We ran scattering in proportion to the density of states in r2SCAN with spin-orbit coupling on β-PtO2 (space group Pnnm) (temperature: 600) and found that its undoped Seebeck coefficient at 600 K (scattering rate proportional to the DOS) is -128 uV/K.
When N3Nd3OSr (space group P4/mmm, tetragonal) (temperature: 600) is calculated with scattering in proportion to the density of states in r2SCAN with spin-orbit coupling, the undoped Seebeck coefficient at 600 K (scattering rate proportional to the DOS) is -228 uV/K.
When S4Se2Ti3 (space group C2/m, monoclinic) (temperature: 600, bands: hse06) is calculated with Boltzmann transport with scattering in proportion to the density of states (r2SCAN's bands fitted to HSE06's, with spin-orbit coupling), the undoped Seebeck coefficient at 600 K (scattering rate proportional to the DOS) is 339 uV/K.
When rock-salt lead monotelluride (space group Fm-3m, cubic) (temperature: 600, bands: hse06) is calculated with Boltzmann transport with scattering in proportion to the density of states (r2SCAN's bands fitted to HSE06's, with spin-orbit coupling), the undoped Seebeck coefficient at 600 K (scattering rate proportional to the DOS) is -143 uV/K.
When CaN3Nd3O (space group P4/mmm, tetragonal) (temperature: 600) is calculated with scattering in proportion to the density of states in r2SCAN with spin-orbit coupling, the undoped Seebeck coefficient at 600 K (scattering rate proportional to the DOS) is -211 uV/K.
When alpha-gallium germanium telluride (temperature: 600) is calculated with scattering in proportion to the density of states in r2SCAN with spin-orbit coupling, the undoped Seebeck coefficient at 600 K (scattering rate proportional to the DOS) is 267 uV/K.